DFT results

Q: What does DFT (r2SCAN) give for Ca3BSbO3 (P63/mmc)?
A: The energy of formation is -2.60 eV/atom.

Task: estimate the PET-OMat-S (machine-learned potential) result for Ge3STe2 (Cm).
Answer: energy of formation -0.12 eV/atom

Task: estimate the PET-OMat-S (machine-learned potential) result for Rb2KTlBr4 (P2/m).
Answer: energy of formation -1.65 eV/atom

Q: What does DFT (r2SCAN) give for K5AuSb2 (R-3m)?
A: The energy of formation is -0.60 eV/atom.

Task: estimate the DFT (r2SCAN) result for YAlSi (P-6m2).
Answer: energy of formation -0.67 eV/atom

Task: estimate the DFT (r2SCAN) result for Mg4LaCd (P4/mmm).
Answer: energy of formation -0.09 eV/atom

Q: What does DFT (r2SCAN) give for TaGaSeCl4 (C2) (remark: doubtful: it includes the strain energy of another functional's geometry)?
A: The energy of formation is -1.16 eV/atom.

Q: What does DFT (PBEsol) give for TiFeCoGa (F-43m)?
A: The energy of formation is -0.54 eV/atom.